First-principles data

Within r2SCAN+rVV10, a 2D sheet of NbMoSe<sub>4</sub> (space group Cm, no. 8) (2L) is found to have a work function of 5.73 eV.

Within PET-MAD-S 1.6 (machine-learned potential), a (100)-oriented surface of TaRuN (space group P4/nmm, no. 129) (7.6-Å-thick slab) is found to have a surface energy of 3.04 J/m2.

C49 zirconium disilicide was studied in GGA-PBE, where its density of states within about 0.4 eV of the Fermi level equals 0.252 states/eV per atom.

The (11-20) surface of SbTiO3 (space group R3m) (8.5 Å film) was studied in MACE-MPA-0 (machine-learned potential), where its surface energy equals 0.07 J/m2.

Within GGA-PBE, a film with its surfaces parallel to the (001) planes of indium (In) (thickness ≈ 14 Å, Sn substituted for the outermost In) is found to have a calculated band gap of 0.00 eV.

Within optB88-vdW, a (010) film of Cu2Al3 (about 9 Å thick ({331} on the underlying cubic axes), with Mg for the outermost Al) is found to have a density of states within about 0.2 eV of the Fermi level of 0.396 states/eV per atom.

A (001)-oriented surface of gallium bismuthide (GaBi) (space group P4/nmm, no. 129) (4.7-Å-thick slab) was studied in SCAN (remark: doubtful), where its density of states within about 0.2 eV of the Fermi level equals 0.329 states/eV per atom.

An Al dopant on a Si site (next to 2 Si, 4 Ti and 2 Zr) in ordered Zr<sub>0.25</sub>Ti<sub>0.75</sub>Si<sub>2</sub> (space group Amm2, no. 38) (1 out of 24) was studied in r²SCAN, where its substitution energy equals 0.23 eV.